Compound; Case; Functional; Proportion of I 5p character in the vertically ionised molecular orbital [%]; Proportion of Cl 3p character in the vertically ionised molecular orbital [%]; Proportion of Ti 3d character in the vertically ionised molecular orbital [%]; RMS radius of the orbital vacated by vertical ionization [Å]
gaseous TiCl3I; name: trichloroiodotitanium; ωB97M-V//ωB97X-D3(BJ); 85; 10; 5; 1.8